Compound & Space group & System & Functional & Remark & m$_{e}$* [mₑ] \\
\hline
Cd$_{2}$HfO$_{4}$ & C2/m, monoclinic & - & EV93 & - & 0.32 \\
CaGa2O4 & P21/m & - & PBEsol & - & 0.33 \\
Cl$_{2}$HgSb$_{2}$Te$_{2}$ & C2/m, monoclinic & - & r2SCAN & - & 0.17 \\
Cd$_{2}$In$_{3}$O$_{8}$Sc & R$\bar{3}$m, rhombohedral & - & v2-sregTM & - & 0.23 \\
gallium vanadate & Cmcm, orthorhombic & - & AM05 & - & 2.66 \\
Sr2TiO3F2 & P4/nmm & - & r2SCAN & - & 0.90 \\
ordered Na$_{0.5}$Li$_{0.5}$CaAs$_{0.5}$P$_{0.5}$ & Pmm2, orthorhombic & superlattice period 1 + 1 & r2SCAN & doubtful & 0.58 \\
AsBa$_{4}$Br$_{5}$ & Immm, orthorhombic & - & mTASK & - & 0.59 \\
ordered NaAlS$_{1.5}$Te$_{0.5}$ & C2, monoclinic & - & vdW-DF3-opt2 & - & 0.26 \\
B$_{2}$InLuO$_{6}$ & R$\bar{3}$, rhombohedral & - & r2SCAN+D3(BJ)-ATM & - & 0.55 \\
AgCdCuSe$_{4}$Si & I$\bar{4}$, tetragonal & - & HSE06 & - & 0.14 \\
NaLiSe & F-43m & - & PBEsol & - & 0.25 \\
Ba3O2Te & P-3m1 & - & PBEsol & - & 0.41 \\
MgPb$_{2}$S$_{2}$Se & Immm, orthorhombic & - & LAK & - & 0.29 \\
ordered Mg$_{0.375}$Cd$_{0.125}$Zn$_{0.5}$Te & P3m1, trigonal & - & PBEsol+D3 & - & 0.11 \\
Au$_{2}$PRbSe$_{4}$ & I222, orthorhombic & - & PBEsol & - & 0.64 \\